Simulation summary

We ran LAK on r2SCAN geometries on an In atom (neighbours O at 2.06, 2.08, 2.10, 2.21 and 2.40 Å; nearest metal Ga at 3.00 Å; 4.39 Å from the defect) at an O vacancy holding one H (charge 0; as H on metal; the missing O was bonded to 2 In and 1 Ga; nearest metals In at 1.9 Å, Ga at 2.0 Å, In at 2.2 Å, Zn at 3.9 Å and Zn at 3.9 Å) in low-density non-crystalline InGaZnO<sub>4</sub> (mass density 5.53 g/cm³) (remark: a learned potential made the glass; this form is never the stable one in HSE06) and found that its integrated s spin density within the atom's PAW sphere is 0.003 electrons, its p spin population ρ<sub>p</sub> inside the atom's PAW sphere is -0.001 electrons and its d-orbital spin population in the atom's PAW sphere is 0.001 electrons. When an O atom (neighbours Zn at 1.96 Å (which has 4 O), Zn at 2.10 Å (5 O), In at 2.12 Å (4 O), In at 2.22 Å (6 O); 3.19 Å from the defect) at an O vacancy (charge +1; the missing O was bonded to 3 In and 1 Zn; nearest metals In at 2.0 Å, In at 2.3 Å, Zn at 2.4 Å, In at 2.4 Å and Zn at 3.2 Å) in amorphous oxide with a metal composition of In:Ga:Zn = 4:1:1 is calculated with HSE06 on r2SCAN geometries (remark: a learned potential made the glass; it may ionize in a larger cell; this form is never the stable one in HSE06), the integrated s spin density within the atom's PAW sphere is 0.005 electrons and the p spin population ρ<sub>p</sub> inside the atom's PAW sphere is 0.041 electrons. When a Ga atom (neighbours O at 1.85, 1.94, 1.97, 1.99 and 2.04 Å; nearest metal Ga at 2.84 Å; 4.25 Å from the defect) at an O vacancy holding one H (charge 0; as H on metal; the missing O was bonded to 3 In and 1 Ga; nearest metals Zn at 1.7 Å, Ga at 1.8 Å, In at 2.5 Å, Zn at 2.9 Å and Zn at 3.5 Å) in amorphous oxide with a metal composition of In:Ga:Zn = 3:1:2 is calculated with DFT-r2SCAN (remark: a learned potential made the glass; this form is never the stable one in HSE06), the integrated s spin density within the atom's PAW sphere is 0.003 electrons, the p spin population ρ<sub>p</sub> inside the atom's PAW sphere is 0.002 electrons and the d-orbital spin population in the atom's PAW sphere is 0.000 electrons. We ran DFT-r2SCAN on an H atom (neighbours Zn at 2.04 Å (which has 5 O), Ga at 2.14 Å (5 O); nearest O at 2.18 and 2.36 Å) with the most spin in its sphere at interstitial H (charge 0; as H on metal; nearest metals Zn at 2.0 Å, Ga at 2.1 Å, Ga at 2.6 Å, Ga at 2.9 Å and Ga at 3.2 Å) in amorphous oxide with a metal composition of In:Ga:Zn = 1:4:1 (remark: a learned potential made the glass; this form is never the stable one in HSE06) and found that its integrated s spin density within the atom's PAW sphere is 0.297 electrons.